First-principles data

rhombohedral RaCaSe₂ (space group R3̄m), on the lattice of RaPbSe2 by GGA-PBEsol (remark: without LO-TO splitting) -> ω_max(Γ) 184 cm⁻¹
tetragonal CaMnRhP₂ (space group I4̄m2), -1% uniaxial strain along [100] by DFT-LDA -> density of states N(E) averaged over approximately EF ± 0.2 eV 0.436 states/eV per atom, total energy per atom referenced to zero strain 1.155 meV atom⁻¹, σ (uniaxial, tension positive) -2.479 GPa
orthorhombic BaScLiSSe₂ (space group Cmcm), +2% biaxial strain in the (100) plane, other dimensions held by HISS -> calculated band-gap energy 2.57 eV
orthorhombic Sr₂Mg₂SeS₃ (space group Pmm2) by MS1 -> cell volume per atom 24.4 Å³ per atom
hexagonal Zr₄AlC₂Sb (space group P6̄m2) by DFT-LDA -> density of states N(E) averaged over approximately EF ± 0.2 eV 0.381 states/eV per atom
tetragonal BaSrPt (space group I4mm), on the lattice of BaSrCu by GGA-PBEsol (remark: doubtful) -> average electron speed at the Fermi level 2.845 10⁵ m/s
InGaBAs3 (space group Imm2) by PET-MAD-S 1.6 (machine-learned potential) -> min. optical phonon freq. at Γ (imag. as negative) 59.58 cm⁻¹, lattice thermal conductivity (κxx + κyy + κzz)/3 at 300 K 17.53 W m⁻¹ K⁻¹, mean κ_lat of the monoisotopic crystal at T = 300 K 17.79 W m⁻¹ K⁻¹
monoclinic ScClI₂ (space group Cm) by DD-r²SCANH -> calculated band-gap energy 4.75 eV